Calculated properties

Within DD-PBE0, one absorbed water molecule (undissociated or split into a hydroxyl pair) in amorphous InGaZnO4 at a reduced mass density of 4.75 g/cm³ (at a site beside a void where it rests at charge 0 as two hydroxyls, with O bonded to Zn at 2.08 Å, Zn at 2.13 Å, Zn at 2.16 Å, and O bonded to Zn at 1.99 Å, In at 2.12 Å) (remark: a learned potential made the glass; not checked against measurements, and a related check on crystals missed; one site in one model) is found to have a relative energy of the two-OH form (intact molecule taken as zero) of -1.12 eV.
Within HISS, one added water molecule (whole or as two hydroxyls) in amorphous In-Ga-Zn oxide (In:Ga:Zn = 1:1:4) (at a site beside a void where it rests at charge 0 as two hydroxyls, with O bonded to Ga at 1.88 Å, Zn at 2.04 Å, Zn at 2.30 Å, and O bonded to Zn at 1.93 Å, Zn at 1.99 Å) (remark: a learned potential made the glass; not checked against measurements, and a related check on crystals missed; one site in one model) is found to have a relative energy of the two-OH form (intact molecule taken as zero) of -0.15 eV.
Within HISS, a single water molecule incorporated molecularly or as two hydroxyl groups in amorphous indium gallium zinc oxide (In:Ga:Zn = 4:2:3) (averaged over sites lining the voids) (remark: a learned potential made the glass; not checked against measurements, and a related check on crystals missed) is found to have a relative energy of the two-OH form (intact molecule taken as zero) of -0.59 eV.
Within HSE06 hybrid DFT, one added water molecule (whole or as two hydroxyls) in amorphous In-Ga oxide (In:Ga = 3:1) (at a site beside a void where it rests at charge 0 as two hydroxyls, with O bonded to Ga at 2.17 Å, In at 2.21 Å, In at 2.29 Å, and O bonded to In at 2.16 Å, In at 2.19 Å, In at 2.35 Å) (remark: a learned potential made the glass; not checked against measurements, and a related check on crystals missed; one site in one model) is found to have a relative energy of the two-OH form (intact molecule taken as zero) of -1.46 eV.